DFT results

* SiO2-covered Si(001), O atom (bonded to 2 Si at 1.62 to 1.63 Å with an angle of 131°; 3.3 Å from the defect's centre; 3.0 Å into the amorphous SiO2 from the interface) at a Si dangling bond (backed by three Si, a model of the Pb1 centre) with added SH (charge 0; 0.4 Å into the amorphous SiO2 from the interface) in a stack: hybrid DFT (HSE06) (remark: one small model of the interface) intrinsic-atomic-orbital (IAO) charge of O (ground state) -0.93 e